First-principles data

[r2SCAN] W2TiMoTe8 [Pmm2, No. 25], V_Te⁰ center (next to 2 Mo and 1 W), 24-atom cell, from the pure elements (remark: doubtful: it includes the strain energy of another functional's geometry): defect formation energy = 3.01 eV
[HSE06] Ge4SeTe3 [Cm, No. 8], Te_i⁰ center, 24-atom cell, from the pure elements (remark: doubtful: it includes the strain energy of another functional's geometry): defect formation energy = 2.23 eV
[MACE-MPA-0 (machine-learned potential)] MnFe14Ga [Cmmm, No. 65], V_Fe⁰ center (site 3 of 6), 32-atom cell, from the pure elements: defect formation energy = 1.44 eV
[r2SCAN] ScTl2BiS4 [P2/m, No. 10], H_i⁰ center, 32-atom cell, from the pure elements: defect formation energy = 1.68 eV
[LDA] In2Ga2P3As [P1, No. 1], Ga_In⁰ center (site 1 of 4), 32-atom cell, from the pure elements (remark: doubtful: it includes the strain energy of another functional's geometry): defect formation energy = -0.22 eV
[PBEsol] Ba2Au3Si [Pmm2], neutral O interstitial, 24-atom cell, from the pure elements: defect formation energy = -4.18 eV
[PET-MAD-S 1.6 (machine-learned potential)] Sc3PdAg2 [P4/mmm], neutral Pd-on-Sc antisite (14-fold site), 24-atom cell, from the pure elements: defect formation energy = 0.21 eV
[PBEsol] FrRbSb3 [Fmmm, No. 69], V_Fr⁰ center, 30-atom cell, from the pure elements: defect formation energy = 1.71 eV
[BEEF-vdW] AgInSe2O8 [C2/m, No. 12], V_O⁰ center (site 1 of 3), 36-atom cell, from the pure elements (remark: doubtful: it includes the strain energy of another functional's geometry): defect formation energy = 0.58 eV
[PBEsol] In2Ga4As5Sb [C2], neutral As vacancy (site 2 of 3), 24-atom cell, from the pure elements (remark: doubtful: it relaxed to a cell whose proportions differ from the given one's by over 8%): defect formation energy = 2.45 eV
[r2SCAN] Zr2PdSb3 [P-4m2, No. 115], Zr_Sb⁰ center (5-fold site), 24-atom cell, from the pure elements: defect formation energy = 2.27 eV
[rVV10] Li5Tl2 [R-3m, No. 166], V_Li⁰ center (site 2 of 3), 28-atom cell, Li-rich (remark: doubtful: it includes the strain energy of another functional's geometry): defect formation energy = 0.78 eV
[PBEsol] TiRuRhZn [P4mm, No. 99], Ti_Ru⁰ center, 32-atom cell, from the pure elements: defect formation energy = 0.24 eV
[SevenNet-l3i5 (machine-learned potential)] SrCuGe [P6_3/mmc, No. 194], V_Ge⁰ center, 24-atom cell, from the pure elements: defect formation energy = 1.54 eV
[HSE06] ScAu4Zn3 [P4/mmm, No. 123], Sc_Zn⁰ center (site 1 of 3), 32-atom cell, from the pure elements (remark: doubtful: it includes the strain energy of another functional's geometry): defect formation energy = -0.09 eV
[r2SCAN] Cd4S3Te [P-4m2, No. 115], V_Cd⁰ center (next to 2 S and 2 Te), 32-atom cell, from the pure elements (remark: doubtful): defect formation energy = 3.06 eV